RPBE on rescaled r²SCAN geometries (VASP) predicts that substitutional Al solute on the Ag site at a coherent (111) twin boundary in Ag (space group Fm-3m, No. 225) (remark: not checked against measurements) has a segregation energy at the site closest to the fault plane (negative = bound) of -0.016 eV.
rev-vdW-DF2 predicts that W substituting for one Al atom at a depth of 2.9 Å in Al-terminated NiAl(100) (remark: this method missed its lab check on pure metals) has an energy of segregation from the corresponding site 5.7 Å deep to this site (negative if favorable) of -0.17 eV.
RPBE on r²SCAN geometries predicts that aluminum on the titanium sublattice at the γus configuration for (10-10) slip by 1/3[-12-10] in Ti (space group P6_3/mmc, No. 194) (remark: not checked against measurements) has a segregation energy at the site closest to the fault plane (negative = bound) of 0.229 eV and a minimum segregation energy among sites near the fault, negative if attractive of -0.057 eV.